Simulation summary

Task: estimate the r2SCAN-L result for Si substituting for Ga in Y3GaO [Cmcm] (1 in 6) (remark: doubtful: it includes the strain energy of another functional's geometry).
Answer: energy of substitution -0.17 eV

Task: estimate the r2SCAN+SOC result for the P$_{N}$ defect (next to 3 In, 2 Sc and 1 Y) in Y$_{2}$ScInN$_{4}$ [Pmm2, #25] (1 out of 16) (remark: doubtful: it includes the strain energy of another functional's geometry).
Answer: energy of substitution 1.73 eV